Calculated properties

[ωB97M-V/SMD//B3LYP-D4] the second transition state in the aqueous cleavage of the Ge-O bond of Ge(OH)3-OSiH3 (a cluster model of SiGe's oxide) by HF, 4 further explicit waters, etchant at 1 mol/L, associative path; at this point: H transfer: Wiberg bond index (WBI) for the Ge-O bond to the departing group = 0.44, central Ge atomic charge (IAO) = 1.77 e, intrinsic atomic orbital (IAO) charge of the departing oxygen = -0.89 e
[ωB97M-V/SMD//B3LYP-D4] intermediate formed during Ge–O scission of the GeO2 model cluster Ge(OH)3-OGe(OH)3 by aqueous HF, no further explicit waters, etchant at 1 mol/L, associative path; at this point: adduct: Wiberg bond index (WBI) for the Ge-O bond to the departing group = 0.71, central Ge atomic charge (IAO) = 1.79 e, intrinsic atomic orbital (IAO) charge of the departing oxygen = -0.94 e, Wiberg index of the Ge–F bond just formed = 0.54